Calculated properties

According to SCAN, KBaBO3 [C2/m] (remark: doubtful: it includes the strain energy of another functional's geometry) has a formation energy per atom of -2.76 eV per atom.
According to GGA-PBEsol, TaWInC [P-6m2] has a formation energy per atom of -0.16 eV per atom.
At the PET-OMat-S (machine-learned potential) level, ZnGePSb [Cc] shows a formation energy per atom of -0.09 eV per atom.
At the r²SCAN level, AgSbS [Pmn21] shows a formation energy per atom of -0.08 eV per atom.
According to GGA-PBEsol, V3WGa2C2 [P3m1] has a formation energy per atom of -0.47 eV per atom.
At the GGA-PBEsol level, Ru2CuAl [P4mm] shows a formation energy per atom of -0.16 eV per atom.
At the LDA level, Ca2In2O5 [I-42m] (remark: doubtful: it includes the strain energy of another functional's geometry) shows a formation energy per atom of -2.41 eV per atom.
According to TM, TiGe [P63/mmc] has a formation energy per atom of -0.58 eV per atom.
At the r²SCAN level, Be3HgTe4 [P-43m] shows a formation energy per atom of -0.34 eV per atom.
According to GGA-PBEsol, In3B2AsSb4 [R3m] has a formation energy per atom of 0.31 eV per atom.
According to HSE, CsRbS [P42/mmc] has a formation energy per atom of -1.07 eV per atom.
According to HSE, Ta3Nb2Ag [P4/mmm] has a formation energy per atom of 0.15 eV per atom.
At the HSE level, Zn2LaSi2 [P4/mmm] shows a formation energy per atom of -0.43 eV per atom.
At the r²SCAN level, Sc3AlSi2 [Immm] shows a formation energy per atom of -0.74 eV per atom.
According to HSE, Mg3STe2 [Imm2] has a formation energy per atom of -1.19 eV per atom.
At the BLYP level, Au5Ge [C2/m] (remark: doubtful: it relaxed to a cell whose proportions differ from the given one's by over 8%) shows a formation energy per atom of 0.08 eV per atom.
At the HSE level, RhCu2Al3 [Cmmm] (remark: doubtful: it includes the strain energy of another functional's geometry) shows a formation energy per atom of -0.62 eV per atom.
At the GGA-PBEsol level, Sc4InYN6 [C2/m] shows a formation energy per atom of -1.61 eV per atom.
At the BLYP level, Y3CuIn2Al3 [P-62m] shows a formation energy per atom of -0.48 eV per atom.
According to PET-OMat-S (machine-learned potential), SrYAuS3 [Cmcm] has a formation energy per atom of -1.57 eV per atom.
At the r2SCAN+rVV10 level, NbNi2 [Immm] shows a formation energy per atom of -0.22 eV per atom.
According to r²SCAN, Sc2Ni2Te [P-6m2] has a formation energy per atom of -0.73 eV per atom.
At the GGA-PBEsol level, BeHgZn2S4 [R3m] shows a formation energy per atom of -0.67 eV per atom.
According to PET-OMAD-S (machine-learned potential), Zr4NbV3W4 [P2/m] has a formation energy per atom of -0.06 eV per atom.